| formula | space group | theory | result |
|---|---|---|---|
| TlAc3Se2 | Immm | r²SCAN+rVV10 | formation energy -1.62 eV/atom |
| Tl2TiI4Br2 | C2/m | r²SCAN+rVV10 | energy above hull 7 meV/atom; cohesive energy 2.98 eV/atom; density 6.02 g/cm³; formation energy with spin-orbit coupling -0.890 eV/atom |
| ZnCrAsO6 | P42nm | r²SCAN+U | mean Bader charge (Zn) 1.47 e; mean Bader charge (Cr) 2.20 e; mean Bader charge (As) 2.90 e; mean Bader charge (O) -1.09 e |
| HfSnMoO6 | P42nm, No. 102 | r²SCAN | nearest neighbours (Mo–O) 2.01 Å; nearest neighbours (Sn–O) 2.05 Å; nearest neighbours (Hf–O) 2.06 Å |
| Sr2Ti2As2OF2 | I4/mmm | HSE06 | computed band gap 0.52 eV |
| FrIn3Cl8 | P-3m1 | r²SCAN+rVV10 | hole mass (in the ab plane) 3.9 m_e |
| BaPd4BiP2 | P4/mmm | r²SCAN | formation energy -0.63 eV/atom |
| Ba2CeZrS6 | P21/c, No. 14 | r²SCAN+rVV10 | distance to the next valence band 0.00 eV |